Q: What does rev-vdW-DF2 give for the band of the Si-O stretch of OH bonded to Hf and Si (mixed with the motion of the slab's own bonds; one mode per cell) at the reacting site before the step Hf-O-H* + SiCl4 → Hf-O-SiCl3* + HCl (earlier: HfCl4 binds at O-H and loses Cl as HCl, then H2O replaces the grafted group's Cl with OH, releasing HCl (three times)) on α-cristobalite SiO₂(101) slab bearing 4.9 single silanols (≡Si-OH) per square nanometer of surface (supercell cross-section 1.6 nm²)?
A: The mean length of the bonds involved in the stretch is 1.682 Å.

Q: What does r2SCAN+rVV10 give for the band of the Si-Cl stretch of Cl bonded to Si (mixed with the motion of the slab's own bonds; the higher in wavenumber of 2 such; one mode per cell) on Cl-terminated Si(100)-(2×1) (one Cl per dimer atom) (supercell cross-section 1.2 nm²)?
A: The mean length of the bonds involved in the stretch is 2.057 Å, the Cartesian interatomic force constant along the bond is 14.9 eV/Å² and the portion of the band attributable to the stated motion is 74 %.